compound, space group, theory, result
In2RbCsCl8, "I-4, tetragonal", r²SCAN+rVV10, density of states effective mass for electrons 0.63 mₑ; effective conduction band density of states (300 K) 1.3e+19 cm⁻³; gap to the next-higher conduction band 0.86 eV; hole effective mass m_h* 10 mₑ; hole DOS effective mass 13 mₑ; valence band effective density of states N_v at room temperature 1.1e+21 cm⁻³
Ba3Fe2Ge4O14, C2, r²SCAN+U, density of states effective mass for electrons 12 mₑ; effective conduction band density of states (300 K) 1.1e+21 cm⁻³; gap to the next-higher conduction band in the same spin channel 0.00 eV; energy offset to the CBM of the other spin channel 0.02 eV; hole effective mass m_h* 4.5 mₑ; hole DOS effective mass 3.8 mₑ
PtTlNaO4, "Imma, orthorhombic", r²SCAN, density of states effective mass for electrons 0.63 mₑ; effective conduction band density of states (300 K) 1.3e+19 cm⁻³; gap to the next-higher conduction band 0.88 eV; hole effective mass m_h* 1.7 mₑ; hole DOS effective mass 2.2 mₑ; valence band effective density of states N_v at room temperature 8.1e+19 cm⁻³
Li5NiMn2O8, C2/m, r²SCAN+U, density of states effective mass for electrons 2.7 mₑ; effective conduction band density of states (300 K) 1.1e+20 cm⁻³; gap to the next-higher conduction band in the same spin channel 0.56 eV; energy offset to the CBM of the other spin channel 1.01 eV; hole effective mass m_h* 1.6 mₑ; hole DOS effective mass 1.1 mₑ
CuS2O4P2F12, "Fdd2, orthorhombic", r²SCAN, density of states effective mass for electrons 21 mₑ; effective conduction band density of states (300 K) 2.4e+21 cm⁻³; gap to the next-higher conduction band in the same spin channel 0.00 eV; energy offset to the CBM of the other spin channel 1.45 eV; hole effective mass m_h* 25 mₑ; hole DOS effective mass 7.5 mₑ
RbTaAs2O8, "C2/m, monoclinic", r²SCAN, density of states effective mass for electrons 1.7 mₑ; effective conduction band density of states (300 K) 5.5e+19 cm⁻³; gap to the next-higher conduction band 0.75 eV; hole effective mass m_h* 4.9 mₑ; hole DOS effective mass 6.8 mₑ; valence band effective density of states N_v at room temperature 4.5e+20 cm⁻³
Cs2LiAsS4, Cmc21, r²SCAN+rVV10, density of states effective mass for electrons 2.9 mₑ; effective conduction band density of states (300 K) 1.2e+20 cm⁻³; gap to the next-higher conduction band 0.00 eV; hole effective mass m_h* 1.4 mₑ; hole DOS effective mass 2.7 mₑ; valence band effective density of states N_v at room temperature 1.1e+20 cm⁻³
AuK2O2, "I4/mmm, tetragonal", r²SCAN, density of states effective mass for electrons 10 mₑ; effective conduction band density of states (300 K) 8.3e+20 cm⁻³; gap to the next-higher conduction band in the same spin channel 2.61 eV; hole effective mass m_h* 5.5 mₑ; hole DOS effective mass 5.1 mₑ; valence band effective density of states N_v at room temperature 2.9e+20 cm⁻³
KAsBrF3, "P-1, triclinic", r²SCAN, density of states effective mass for electrons 2.5 mₑ; effective conduction band density of states (300 K) 1e+20 cm⁻³; gap to the next-higher conduction band 0.09 eV; hole effective mass m_h* 6.3 mₑ; hole DOS effective mass 8.1 mₑ; valence band effective density of states N_v at room temperature 5.8e+20 cm⁻³
Sr2CoSbO6, P21/c, r²SCAN+U, density of states effective mass for electrons 11 mₑ; effective conduction band density of states (300 K) 9.5e+20 cm⁻³; gap to the next-higher conduction band in the same spin channel 0.00 eV; hole effective mass m_h* 1.1 mₑ; hole DOS effective mass 2.2 mₑ; valence band effective density of states N_v at room temperature 8e+19 cm⁻³
SmPmLi2Se4, "P2/m, monoclinic", r²SCAN, density of states effective mass for electrons 0.98 mₑ; effective conduction band density of states (300 K) 2.4e+19 cm⁻³; gap to the next-higher conduction band 0.01 eV; hole effective mass m_h* 0.75 mₑ; hole DOS effective mass 1.6 mₑ; valence band effective density of states N_v at room temperature 5e+19 cm⁻³
Sn2Se3 (tin sesquiselenide), "Pnma, orthorhombic", r²SCAN+rVV10, density of states effective mass for electrons 1.1 mₑ; effective conduction band density of states (300 K) 3.1e+19 cm⁻³; gap to the next-higher conduction band 0.00 eV; hole effective mass m_h* 0.70 mₑ; hole DOS effective mass 1.1 mₑ; valence band effective density of states N_v at room temperature 3e+19 cm⁻³